First-principles data

| compound | symmetry | case | theory | remark | substitution energy [eV] |
|---|---|---|---|---|---|
| Ba₂Nb₅O₉ | P4/mmm, #123 | Sb incorporated on the Nb sublattice (5-fold site), site fraction 1/10 | LDA | doubtful: it includes the strain energy of another functional's geometry | 5.49 |
| Y2Cu3InGa4 | C222 | Sn substituting for Ga (site 1 of 3), 1 in 12 | PBEsol | - | 0.30 |
| Ag4CdGe2S7 | Cc | Se substituting for Ge (site 2 of 2), 1 in 4 | PBEsol | - | 2.33 |
| AlZn | P4/mmm, #123 | Cu incorporated on the Zn sublattice, site fraction 1/16 | PET-OMat-S (machine-learned potential) | - | -0.21 |
| Ta2CrCo3 | R-3m | Ni substituting for Co, 1 in 12 | SevenNet-l3i5 (machine-learned potential) | - | 0.01 |
| Ga₆LaSc | P4/mmm, #123 | Ge incorporated on the Ga sublattice (next to 8 Ga, 2 La and 2 Sc), site fraction 1/24 | BEEF-vdW | doubtful: it includes the strain energy of another functional's geometry | 0.13 |
| Nb5Te4 | I4/m | La substituting for Nb (12-fold site), 1 in 15 | r2SCAN | - | 1.57 |
| CGaHf₂ | R3m, #160 | Si incorporated on the Ga sublattice, site fraction 1/7 | r2SCAN | doubtful | 0.05 |
| In₂Ni₃Se₂ | R3̄m, #166 | Fe incorporated on the Ni sublattice, site fraction 1/12 | MACE-MPA-0 (machine-learned potential) | - | 0.55 |
| ordered In₀.₂₅Ga₀.₇₅P | Amm2, #38 | Te incorporated on the P sublattice (next to 4 Ga), site fraction 1/16 | MACE-MPA-0 (machine-learned potential) | - | -0.09 |
| Ba3Ga3Si2NbO14 | P321 | Al substituting for Si, 1 in 4 | HSE06 | doubtful: it includes the strain energy of another functional's geometry | 3.40 |
| HfNi₂Si₂ | I4/mmm, #139 | Bi incorporated on the Hf sublattice, site fraction 1/5 | HSE06 | - | 4.41 |
| Mg3Zn8Al | R3m | Ge substituting for Al, 1 in 4 | SevenNet-l3i5 (machine-learned potential) | - | 0.32 |
| LaCrOSe2 | C2/m | Pt substituting for Cr (12-fold site), 1 in 6 | PBEsol | - | 2.18 |
| C₃GeSi₁₂ | Cm, #8 | Al incorporated on the C sublattice (site 1 of 3), site fraction 1/6 | PBEsol | - | -0.01 |
| Al₆PdSr₂Zn | R3̄, #148 | Pb incorporated on the Al sublattice, site fraction 1/24 | OFR2 | doubtful: it includes the strain energy of another functional's geometry | 0.88 |
| GeNi₂ | P6₃/mmc, #194 | Ga incorporated on the Ge sublattice, site fraction 1/12 | HSE06 | doubtful: it includes the strain energy of another functional's geometry | -0.20 |
| Cu | - | Mo at a substitutional site, site fraction 1/27 | LDA | doubtful: it includes the strain energy of another functional's geometry | 2.28 |
| Al₃MoRu₄ | I4/mmm, #139 | Ag incorporated on the Ru sublattice, site fraction 1/16 | HSE06 | doubtful | 1.71 |
| Ga₂GeO₅ | Pnnm, #58 | P incorporated on the O sublattice (site 2 of 4), site fraction 1/20 | HSE06 | - | 5.65 |
| C₅Hf₂Nb₂W | R3m, #160 | O incorporated on the C sublattice (next to 3 Hf and 3 W), site fraction 1/20 | PBEsol | - | -2.88 |
| HfSe₃ | P2₁/m, #11 | Rh incorporated on the Se sublattice (site 1 of 3), site fraction 1/24 | r²SCAN+D3(BJ) | - | 1.79 |
| Ba₆Ga₂O | P2₁/c, #14 | Cs incorporated on the Ba sublattice (site 1 of 3), site fraction 1/24 | PBEsol | - | 0.87 |
| Hf2TiCN2 | P-3m1 | Sn substituting for Hf, 1 in 8 | PBEsol | - | 6.13 |